When the cubic LaS(100)/tetragonal BaSrTi2O6(110) [perovskite (100)] interface is calculated with r²SCAN+rVV10, the smallest cross-interface atomic separation is 2.57 Å and the interfacial dipole energy is -1.99 eV.